Calculations on a surface Ru atom (bonded to 9 Ru, and to 2 N of the adsorbate; level with the adsorbate-free surface's top heavy atom) beside intact adsorbed N2O on bare Ru(0001) (coverage 0.99 per nm²) with r²SCAN+rVV10 (remark: at best metastable, as a reacted form is lower) yield a smallest bond length d(Ru–Ru) of 2.56 Å, a maximum Ru–Ru bond length of 2.87 Å, a closest Ru–N contact distance to the adsorbate of 2.09 Å and a Ru-N bond length to adsorbate (max) of 2.13 Å.